When InSnPBr (space group R3m) is calculated with optB88-vdW, the lowest optical phonon at the zone centre (negative if imaginary) is 64.20 cm⁻¹.
We ran PET-OMat-S (machine-learned potential) on tetragonal Fe-Pt-Pd compound Fe₃Pt₂Pd₃ (space group P-4m2, no. 115) and found that its lowest optical phonon at the zone centre (negative if imaginary) is 80.30 cm⁻¹.
We ran PBEsol on tetragonal ordered Sc₀.₇₅In₀.₂₅N (space group P4/mmm, no. 123) (-1% uniaxial strain along [100]) and found that its lowest optical phonon at the zone centre (negative if imaginary) is 120.7 cm⁻¹.
When Hg5Se2Te3 (space group R3m) (+3% biaxial strain in the (001) plane) is calculated with SevenNet-l3i5 (machine-learned potential), the lowest optical phonon at the zone centre (negative if imaginary) is 15.64 cm⁻¹.
When tetragonal RbGeBr₂I (space group P4/mmm, no. 123) is calculated with PBE+D3(BJ), the lowest optical phonon at the zone centre (negative if imaginary) is -60.60 cm⁻¹.
We ran PBE on GeSiO4 (space group Cmmm) (on the lattice of TiSiO4) and found that its lowest optical phonon at the zone centre (negative if imaginary) is 196.0 cm⁻¹.
We ran PBE on yavapaiite-type BaSnP₂O₈ (-1.5% uniaxial strain along [010]) and found that its lowest optical phonon at the zone centre (negative if imaginary) is 36.32 cm⁻¹, its mean electronic relative permittivity is 2.920 and its long-wavelength refractive index (mean over directions) is 1.709.
When tetragonal AlZrCN (space group P4/mmm, no. 123) (+1.5% biaxial strain in the (001) plane) is calculated with PET-OMAD-S (machine-learned potential), the lowest optical phonon at the zone centre (negative if imaginary) is 135.1 cm⁻¹.
When rhombohedral lithium gold oxide LiAu₃O₂ (space group R-3m, no. 166) is calculated with PBEsol, the lowest optical phonon at the zone centre (negative if imaginary) is -105.8 cm⁻¹.
We ran LDA on NaH (space group Fm-3m) (+2% biaxial strain in the (001) plane, other dimensions held) and found that its lowest optical phonon at the zone centre (negative if imaginary) is 495.4 cm⁻¹ and its mean electronic relative permittivity is 3.336.
When trigonal ordered Ge₀.₂₅Si₀.₇₅ (space group P3m1, no. 156) (+2.4% biaxial strain in the (0001) plane) is calculated with PET-OMat-S (machine-learned potential), the lowest optical phonon at the zone centre (negative if imaginary) is 95.70 cm⁻¹.
We ran PET-OMAD-S (machine-learned potential) on hexagonal zirconium molybdenum nitride ZrMoN₂ (space group P-6m2, no. 187) and found that its lowest optical phonon at the zone centre (negative if imaginary) is 145.8 cm⁻¹.
We ran PBE on rhombohedral LiNaClBr (space group R3m, no. 160) (-3% biaxial strain in the (0001) plane) and found that its lowest optical phonon at the zone centre (negative if imaginary) is 84.99 cm⁻¹ and its mean electronic relative permittivity is 2.955.
We ran PBE on β-cristobalite silicon(IV) oxide (space group I-42d, no. 122) (+1% biaxial strain in the (001) plane) and found that its lowest optical phonon at the zone centre (negative if imaginary) is 110.3 cm⁻¹, its mean electronic relative permittivity is 2.181, its long-wavelength refractive index (mean over directions) is 1.477 and its birefringence (extraordinary less ordinary index) is 0.000. When unstrained SiO2 (amorphous) is measured, the electronic permittivity is 2.1. When unstrained SiO2 (quartz, P3121) is measured, the refractive index is 1.54 (natural) and the size of the birefringence is 0.009 (amethyst quartz).
We ran PET-OMAD-S (machine-learned potential) on a sheet of GeSnS2Se2 (+2.4% biaxial strain in its plane) and found that its lowest optical phonon at the zone centre (negative if imaginary) is 72.47 cm⁻¹.
When a sheet of PbFI (-0.75% biaxial strain in its plane) is calculated with vdW-DF-cx, the lowest optical phonon at the zone centre (negative if imaginary) is 40.92 cm⁻¹.
When a nanosheet of tungsten(IV) sulfide (+1% biaxial strain in its plane) is calculated with PBEsol, the lowest optical phonon at the zone centre (negative if imaginary) is 293.9 cm⁻¹.
When cubic rubidium trifluorocadmate (space group Pm-3m, no. 221) is calculated with PET-MAD-S 1.6 (machine-learned potential), the lowest optical phonon at the zone centre (negative if imaginary) is 66.68 cm⁻¹.
We ran PBEsol on anatase (titanium(IV) oxide) (+1.5% biaxial strain in the (001) plane) and found that its lowest optical phonon at the zone centre (negative if imaginary) is 110.5 cm⁻¹, its mean electronic relative permittivity is 6.770, its long-wavelength refractive index (mean over directions) is 2.602 and its birefringence (extraordinary less ordinary index) is -0.099. Experiment gives unstrained TiO2 (anatase, I41/amd) an electronic permittivity of 6.25 (at 600 nm), a refractive index of 2.6 (at 589 nm, natural mineral) and a size of the birefringence of 0.073 (at 589 nm, uniaxial negative).
When a nanosheet of ScSbSeTe₂ (-2.4% biaxial strain in its plane) is calculated with PBEsol, the lowest optical phonon at the zone centre (negative if imaginary) is 48.66 cm⁻¹.
We ran PBE+D3(BJ) on tetradymite-type Sb₂SeTe₂ (+2% biaxial strain in the (0001) plane) and found that its lowest optical phonon at the zone centre (negative if imaginary) is 49.01 cm⁻¹.
We ran PBE on tetragonal niobium monoarsenide (space group I4₁md, no. 109) and found that its lowest optical phonon at the zone centre (negative if imaginary) is 143.2 cm⁻¹.
When NbRe (space group Cmmm) is calculated with PBE, the lowest optical phonon at the zone centre (negative if imaginary) is 147.9 cm⁻¹.
We ran RPBE on tetragonal sodium copper selenide NaCuSe (space group P4/nmm, no. 129) (-1.2% uniaxial strain along [110]) and found that its lowest optical phonon at the zone centre (negative if imaginary) is 55.52 cm⁻¹.